Calculated properties

With DFT (PBEsol), we obtain for P21/c ZrO₂ with 3.12% of the cations replaced by Mg, charge-balanced by O vacancies at 1.56% site concentration (in-plane lattice fixed to the polar phase's (111) plane at 0% biaxial strain, most stable orientation of this phase, one Zr₃₁MgO₆₃ special quasirandom structure) (remark: not checked against measurements; the monoclinic phase is strongly distorted) a calculated VBM–CBM gap (counting any defect levels) of 3.8 eV.